DFT results

When a substitutional N impurity at the S site (site 3 of 4) in Ca2GeS4 [No. 4] (1 in 16) is calculated with BEEF-vdW (remark: doubtful: it includes the strain energy of another functional's geometry), the ΔE_sub is 2.98 eV.